1. 4H-SiC (P63mc), F on C's site next to Si on C's site, 4H polytype, charge 0, C1 symmetry: HSE06 at r²SCAN's lattice bond length F-Si (at the defect) 1.628 Å
2. uncovered (110) face of molybdenum, F atom (bonded to Si, and to Mo of the surface) of intact adsorbed SiF2, coverage 0.89 per nm²: r²SCAN+rVV10 bond length F-Si 1.68 Å, bond length F-Mo (to the surface) 2.40 Å, height above the adsorbate-free surface's top heavy atom 2.4 Å
3. bare β-Si3N4(0001), F atom (bonded to Si of the surface) of reacted SiF4 (split into F3Si (on N and Si) and F (on Si)), coverage 0.67 per nm²: r²SCAN+rVV10 (remark: the surface is metastable, as it has a lower form; other products may be lower) bond length F-Si (to the surface) 1.57 Å, height above the adsorbate-free surface's top heavy atom 1.1 Å